Simulation summary

Calculations on CsF2NbO2 (I4/mcm, no. 140) with r²SCAN yield a magnetic moment of 0.00 μB per atom.

Calculations on SrHfV2O8 (P-1) with r²SCAN yield a magnetic moment of 0.00 μB per atom.

With r²SCAN, we obtain for GeO5RbSb (Pna21, no. 33) a magnetic moment of 0.00 μB per atom.

With r2SCAN+rVV10, we obtain for Bi2Na3Sn (Fmm2, no. 42) a magnetic moment of 0.00 μB per atom.

Calculations on Ru2Y2Zr3 (C2/c, no. 15) with r²SCAN yield a magnetic moment of 0.00 μB per atom.

With r²SCAN, we obtain for Ga4O11V2 (P213, no. 198) a magnetic moment of 0.00 μB per atom.

Calculations on Cs3InSb2 (Immm, no. 71) with r2SCAN+rVV10 yield a magnetic moment of 0.00 μB per atom.

Calculations on BaSc2Te4 (Pnma, no. 62) with r²SCAN yield a magnetic moment of 0.00 μB per atom.

Calculations on CMgN2 (I-42d, no. 122) with r2SCAN+rVV10 yield a magnetic moment of 0.00 μB per atom.

Calculations on pyrochlore Bi2O7Ti2 with HSE yield a magnetic moment of 0.00 μB per atom.

With r²SCAN, we obtain for MoN4Si2 (P63/mmc, no. 194) a magnetic moment of 0.00 μB per atom.

With r2SCAN+U, we obtain for Bi3FeMo2O12 (C2/c) a magnetic moment of 0.00 μB per atom.

With GGA-PBEsol, we obtain for β-GaNi a magnetic moment of 0.00 μB per atom.

With r²SCAN, we obtain for MgN3V2 (R-3m, no. 166) (remark: the magnetic order is undecided) a magnetic moment of 0.00 μB per atom.

Calculations on InN3Y3 (P4/mmm, no. 123) with r²SCAN yield a magnetic moment of 0.00 μB per atom.

Calculations on AgAlGe2P4 (I-42m) with HSE yield a magnetic moment of 0.00 μB per atom.

Calculations on zincblende SZn (F-43m, no. 216) with r2SCAN+rVV10 yield a magnetic moment of 0.00 μB per atom.

With HSE, we obtain for CdO6Sn2Sr (R3, no. 146) a magnetic moment of 0.00 μB per atom.

Calculations on Cu4ZnTa3O12 (R3) with r2SCAN+U yield a magnetic moment of 0.00 μB per atom.

With r2SCAN+U, we obtain for BaMn2VO4(AsO4) (R3) a magnetic moment of 0.00 μB per atom.

Calculations on Be3GeP2Te2 (P-4m2, no. 115) with r2SCAN+rVV10 yield a magnetic moment of 0.00 μB per atom.

With r²SCAN, we obtain for LiCaCuSiS4 (P21/c) a magnetic moment of 0.00 μB per atom.

With r²SCAN, we obtain for AgScTe4V2 (R3m, no. 160) a magnetic moment of 0.00 μB per atom.

Calculations on Bi3MgO8Zn2 (P-1, no. 2) with r²SCAN (remark: the magnetic order is undecided) yield a magnetic moment of 0.04 μB per atom.

Calculations on HfLuN2 (I41/amd, no. 141) with GGA-PBEsol yield a magnetic moment of 0.00 μB per atom.

Calculations on Cu2Se3Ti (Pmmn, no. 59) with r²SCAN yield a magnetic moment of 0.00 μB per atom.

Calculations on O9Sr4Ta2 (P-3c1, no. 165) with HSE yield a magnetic moment of 0.00 μB per atom.

Calculations on Hf3Mg2N4 (R-3m, no. 166) with r²SCAN yield a magnetic moment of 0.00 μB per atom.

With r²SCAN, we obtain for ZnCo2O4 (P2/m) a magnetic moment of 0.00 μB per atom.

Calculations on NaCaTi2W2FeCo3As6 (Pm) with r²SCAN yield a magnetic moment of 0.00 μB per atom.

With HSE, we obtain for Be2GeS4 (I-4) a magnetic moment of 0.00 μB per atom.

With r²SCAN, we obtain for AlLiSi (Cmmm, no. 65) a magnetic moment of 0.00 μB per atom.